* Rb3Cl2Br (space group P-3m1): GGA-PBEsol harmonic average of the effective mass of holes over crystal directions 1.510 m₀